Simulation summary

GeIBr (space group No. 164) by HSE06 => assured density-of-states mass of the holes in HSE06 5.79 mₑ, mean hole mass within the layers in HSE06 2.099 mₑ
GaAl₂N₃ (space group No. 8) by HSE06 => assured density-of-states mass of the holes in HSE06 2.63 mₑ